Calculated properties

O dangling bond (backed by two Hf) with Cl in place of the O near the interface of amorphous HfO2 on monolayer MoS2, z = 1.4 Å into amorphous HfO2, with z = 0 at interface 2
functional: r2SCAN+rVV10
remark: one site in one model; shallow levels aren't counted
stable charge across the gap of monolayer MoS2: 0.00 e

interstitial O near the interface of amorphous Al2O3 on monolayer MoS2, 0.4 Å into the monolayer MoS2 from interface 1, bonded to 1 S at charge 0, bonded to 2 Al + 1 H at charge -2
functional: TASK
remark: one site in one model; shallow levels aren't counted; includes a wider rearrangement of the stack; the defect moves or rebonds away from this site
stable charge across the gap of monolayer MoS2: 0.00 e